Calculated properties

P2(ads) → 2 P(ads) on Ru(10-15) by RPBE//rev-vdW-DF2 (remark: not checked against measurements) => reaction energy relative to isolated adsorbed species, without coadsorbate interactions -1.77 eV